Simulation summary

NiAs-type IrSn | PBEsol | density of states within about 0.2 eV of the Fermi level: 0.406 states/eV per atom | mean Fermi velocity: 7.535 10⁵ m/s
W2Ag intermetallic (space group Fmmm), (001) surface plane, t_film = 20.8 Å | PBEsol | density of states within about 0.2 eV of the Fermi level: 0.750 states/eV per atom
tantalum selenide (TaSe2) (space group P63/mmc) | PBE+D3(BJ) | density of states within about 0.2 eV of the Fermi level: 0.813 states/eV per atom
Pd (111) surface, t_film = 8.9 Å | r2SCAN+SOC | density of states within about 0.2 eV of the Fermi level: 2.005 states/eV per atom
NiFe intermetallic (space group R-3m), (11-20) surface plane, t_film = 4.9 Å | PBE | density of states within about 0.2 eV of the Fermi level: 1.034 states/eV per atom | spin polarisation near the Fermi level: -65.37 % | largest spin moment on one atom: 3.071 μB
strontium scandium silicide (SrScSi4) (space group I-4m2) | LDA | density of states within about 0.2 eV of the Fermi level: 0.378 states/eV per atom
cobalt silicide (CoSi2), slab cut parallel to the (111) plane, roughly 12 Å in thickness, outermost Si sites occupied by V | WC (remark: doubtful) | density of states within about 0.2 eV of the Fermi level: 0.438 states/eV per atom
WMo2Si6, (001) film, about 10 Å thick ({100} on the underlying tetragonal axes), with Ta for the outermost Mo | AM05 | density of states within about 0.2 eV of the Fermi level: 0.444 states/eV per atom
AuAg intermetallic, slab cut parallel to the (11-20) plane, film thickness ~9 Å, {110}-oriented with respect to the parent cubic axes | LDA | density of states within about 0.2 eV of the Fermi level: 0.347 states/eV per atom
rock-salt MnO (space group Fm-3m), (001) surface, 13.3 Å film | LDA (remark: not the ground state) | density of states within about 0.2 eV of the Fermi level: 0.331 states/eV per atom | spin polarisation near the Fermi level: 43.02 % | largest spin moment on one atom: 4.776 μB
Ru2Ir intermetallic (space group P-3m1), (0001) surface plane, t_film = 6.6 Å | WC | density of states within about 0.2 eV of the Fermi level: 0.998 states/eV per atom
platinum cobalt oxide (PtCoO2) (space group R-3m), (11-20) surface plane, t_film = 7.1 Å | r2SCAN+rVV10 | density of states within about 0.2 eV of the Fermi level: 0.401 states/eV per atom
SbGaSe2Te (space group Cm), sheet, 2 layers | vdW-DF2 (remark: doubtful) | density of states within about 0.2 eV of the Fermi level: 0.140 states/eV per atom
beta-FeB (001) surface (space group Pnma), t_film = 8.0 Å | PBE | density of states within about 0.2 eV of the Fermi level: 0.641 states/eV per atom | spin polarisation near the Fermi level: -32.20 % | largest spin moment on one atom: 2.076 μB
titanium tantalum carbide (TiTaC2) (space group R-3m) | PBE | density of states within about 0.2 eV of the Fermi level: 0.290 states/eV per atom | mean Fermi velocity: 6.919 10⁵ m/s
AgIn intermetallic (space group P3m1), (11-20) surface plane, t_film = 4.7 Å | PBEsol (remark: doubtful) | density of states within about 0.2 eV of the Fermi level: 0.440 states/eV per atom
CoAl intermetallic (space group P-6m2) | LDA | density of states within about 0.2 eV of the Fermi level: 0.787 states/eV per atom | mean Fermi velocity: 3.921 10⁵ m/s | spin polarisation near the Fermi level: 1.53 % | largest spin moment on one atom: 0.433 μB
tungsten cobalt platinum phosphide (W2CoPtP2) (space group Pmn21), (100) surface plane, t_film = 4.0 Å | PBE | density of states within about 0.2 eV of the Fermi level: 1.042 states/eV per atom
cobalt iridium silicide (CoIrSi4) (space group P4/mmm), (101) surface plane, t_film = 6.4 Å | vdW-DF | density of states within about 0.2 eV of the Fermi level: 0.485 states/eV per atom
ScNbGa2 intermetallic, slab cut parallel to the (110) plane, roughly 8 Å in thickness, outermost Nb sites occupied by Hf | PBEsol | density of states within about 0.2 eV of the Fermi level: 0.787 states/eV per atom
NiCu5 intermetallic (space group Cmmm), (010) surface plane, t_film = 21.2 Å | PBEsol | density of states within about 0.2 eV of the Fermi level: 0.404 states/eV per atom
B2CTe (space group R3m), ultrathin sheet, 2-layer slab | rev-vdW-DF2 | density of states within about 0.2 eV of the Fermi level: 0.225 states/eV per atom
CrAu4 intermetallic (space group I4/m), (110) surface plane, t_film = 13.9 Å | LDA | density of states within about 0.2 eV of the Fermi level: 0.539 states/eV per atom | spin polarisation near the Fermi level: 36.41 % | largest spin moment on one atom: 3.493 μB
ordered Zr0.5Ti0.5Si, slab cut parallel to the (100) plane, approximately 8 Å thick, indexed in the unit cell of the ordered structure | MS2 | density of states within about 0.2 eV of the Fermi level: 0.509 states/eV per atom
HfSn2SSe5 (space group Cm) | rev-vdW-DF2 | density of states within about 0.2 eV of the Fermi level: 0.138 states/eV per atom
strontium nickel germanide (SrNi2Ge2) (space group I4/mmm), (101) surface plane, t_film = 11.5 Å | WC | density of states within about 0.2 eV of the Fermi level: 0.667 states/eV per atom
MnCuCdAl (space group P4mm), (110) surface, 4.0 Å film | PBEsol | density of states within about 0.2 eV of the Fermi level: 0.805 states/eV per atom | spin polarisation near the Fermi level: -31.31 % | largest spin moment on one atom: 3.307 μB
Ta2CS (11-20) surface (space group R-3m), t_film = 8.1 Å | r2SCAN | density of states within about 0.2 eV of the Fermi level: 0.489 states/eV per atom
InGa2AsSb2 (space group P3m1) | PBE | density of states within about 0.2 eV of the Fermi level: 0.080 states/eV per atom
ThCr2Si2-type BaRu2As2 (101) surface, t_film = 11.8 Å | r2SCAN | density of states within about 0.2 eV of the Fermi level: 0.580 states/eV per atom
InBi intermetallic, slab cut parallel to the (100) plane, roughly 12 Å in thickness, outermost Bi sites occupied by Sb | PBE (remark: doubtful) | density of states within about 0.2 eV of the Fermi level: 0.447 states/eV per atom
lanthanum nickel germanide (LaNi2Ge2) (space group I4/mmm), (100) surface plane, t_film = 4.2 Å | PBEsol | density of states within about 0.2 eV of the Fermi level: 0.879 states/eV per atom